hybrid DFT (HSE06) predicts that hexagonal Cs12O3Cl5 in P-62m has a calculated VBM–CBM gap of 0.00 eV.
r2SCAN+rVV10 predicts that tetragonal silver scandium aluminum telluride (Ag2ScAlTe4) in I-4 has a calculated VBM–CBM gap of 1.58 eV.
DFT (r2SCAN) predicts that monoclinic intermetallic Pd2Ag3Au6 in C2/m has a calculated VBM–CBM gap of 0.00 eV.
r2SCAN+rVV10 predicts that triclinic rubidium bismuth mercury bromide (RbBiHg2Br8) in P-1 has a calculated VBM–CBM gap of 2.40 eV.